1. P2Te3O11 (P21/c): r2SCAN optical permittivity ε_opt 3.74, ionic part of the relative permittivity 11.3, refraction index 1.93, linear birefringence 0.114, below-bandgap Fresnel reflectance 0.101, αel 25.7 Å³ per formula unit
2. SrNaAs (P-62m): r²SCAN and r²SCAN+rVV10 optical permittivity ε_opt 7.28, ionic part of the relative permittivity 8.11, refraction index 2.70, linear birefringence 0.008, below-bandgap Fresnel reflectance 0.211, αel 12.9 Å³ per formula unit
3. HfGeTe4 (Cmc21): r²SCAN and r²SCAN+rVV10 optical permittivity ε_opt 13.3, ionic part of the relative permittivity 3.20, refraction index 3.65, linear birefringence 0.814, below-bandgap Fresnel reflectance 0.324, αel 34.2 Å³ per formula unit
4. PaCl5 (C2/c): r²SCAN and r²SCAN+rVV10 optical permittivity ε_opt 3.41, ionic part of the relative permittivity 3.51, refraction index 1.85, linear birefringence 0.168, below-bandgap Fresnel reflectance 0.089, αel 19.1 Å³ per formula unit
5. MgGeO3 (Pbca): r2SCAN optical permittivity ε_opt 3.09, ionic part of the relative permittivity 4.67, refraction index 1.76, linear birefringence 0.017, below-bandgap Fresnel reflectance 0.075, αel 5.52 Å³ per formula unit [lab value: MgGeO3 (phase not stated): refractive index 1.759 (at 589 nm, greatest principal value)]
6. KBrF4 (I4/mcm): r2SCAN optical permittivity ε_opt 2.26, ionic part of the relative permittivity 3.29, refraction index 1.50, linear birefringence 0.093, below-bandgap Fresnel reflectance 0.040, αel 7.44 Å³ per formula unit
7. Sm2C3N6 (C2/m): HSE06 optical permittivity ε_opt 4.06, refraction index 2.02, linear birefringence 0.657, below-bandgap Fresnel reflectance 0.113, αel 18.0 Å³ per formula unit
8. KGd2CuSe4 (Cmcm): r²SCAN+rVV10 and PBEsol optical permittivity ε_opt 8.08, ionic part of the relative permittivity 7.92, refraction index 2.84, linear birefringence 0.303, below-bandgap Fresnel reflectance 0.230, αel 34.5 Å³ per formula unit
9. BeK2O2 (P21/c): r2SCAN optical permittivity ε_opt 2.58, ionic part of the relative permittivity 5.17, refraction index 1.61, linear birefringence 0.004, below-bandgap Fresnel reflectance 0.054, αel 6.54 Å³ per formula unit
10. BaSnP2O8 (P-3): HSE06 optical permittivity ε_opt 2.79, refraction index 1.67, linear birefringence 0.017, below-bandgap Fresnel reflectance 0.063, αel 14.6 Å³ per formula unit
11. InNi2SbO6 (R3): HSE06 optical permittivity ε_opt 4.26, refraction index 2.06, linear birefringence 0.023, below-bandgap Fresnel reflectance 0.121, αel 13.8 Å³ per formula unit
12. K2NaCoC6N6 (P21/c): HSE06 optical permittivity ε_opt 2.39, refraction index 1.55, linear birefringence 0.015, below-bandgap Fresnel reflectance 0.046, αel 20.4 Å³ per formula unit